Computed values

Q: What does scalar-relativistic LDA give for an isolated pair of neutral Se and Ir atoms (lowest electronic state found, relative to the separate atoms) (remark: not checked against measurements; lacks spin-orbit coupling, which matters here)?
A: The interaction potential at an internuclear distance of 1.8 Å is -2.926 eV and the interaction potential at an internuclear distance of 2 Å is -5.172 eV.

Task: estimate the BEEF-vdW on rev-vdW-DF2 geometries result for an ordered monolayer of the silanetriol C6H8O3Si (O-H* + R-Si(OH)3 → O-Si(OH)2R* + H2O, R = phenyl) on α-SiO2(0001) (quartz) bearing 9.7 geminal Si-OH groups per nm² (Γ = 4.87 molecules nm⁻², 2/cell) (remark: this kind of calculation missed its lab check; such changes were mostly too negative; the silanes aren't cross-linked; includes a rearrangement of the surface).
Answer: work function change upon coating (vacuum level shift, no band bending) -1.85 eV